Computed values

Within r2SCAN+rVV10, Tl2NbBr4Cl2 (C2/m) is found to have a hole mass (at 2° from a) of 2.3 m_e, a hole mass (along b) of 4.2 m_e and a hole mass (at 2° from the normal to the ab plane) of 14 m_e.